DFT results

crystal; space group; method; result
NbLaS4; No. 88; HSE06; computed direct band gap 2.158 eV
Tl2HCl; No. 123; LDA; ΔHf -0.28 eV atom⁻¹